| crystal | space group | case | method | remark | surface formation energy with respect to the bulk and H2 molecules [J/m^2] |
|---|---|---|---|---|---|
| SnSi5 | P3m1 | (11-20) surface, 6.0 Å film, hydrogen-capped | r2SCAN | - | 0.089 |
| hexagonal-diamond Ge | - | (11-20)-oriented surface, H-terminated 8.1 Å slab | SevenNet-l3i5 (machine-learned potential) | - | 0.438 |
| alpha-Sn | - | (111)-oriented surface, H-terminated 7.5 Å slab | PBEsol | - | 0.389 |
| SnSiGe2 | #160 | (11-20)-oriented surface, H-terminated 4.1 Å slab | PBEsol | - | 0.274 |
| zinc-blende SiGe | - | (110)-oriented surface, H-terminated 3.9 Å slab | PBE | doubtful: it includes the strain energy of another functional's geometry | 0.116 |
| Ge5Si | Imm2 | (010) surface, 6.1 Å film, hydrogen-capped | optB88-vdW | doubtful: it includes the strain energy of another functional's geometry | 0.364 |
| SnGe | F-43m | (110) surface, 10.8 Å film, hydrogen-capped | PBEsol | - | 0.438 |
| Si3GeSn2 | P3m1 | (11-20) surface, 6.2 Å film, hydrogen-capped | SevenNet-0 (machine-learned potential) | - | 0.123 |
| wurtzite SiC | - | (10-10)-oriented surface, H-terminated 5.3 Å slab | r2SCAN+D4 | doubtful: it includes the strain energy of another functional's geometry | 0.151 |
| Si | - | (001)-oriented surface, H-terminated 14.9 Å slab | MACE-MPA-0 (machine-learned potential) | - | 0.525 |
| SnSi | Pmma | (100) surface, 8.6 Å film, hydrogen-capped | PW91 | doubtful: it includes the strain energy of another functional's geometry | 0.217 |
| GeSi3 | #156 | (11-20)-oriented surface, H-terminated 5.8 Å slab | PET-OMat-S (machine-learned potential) | - | 0.116 |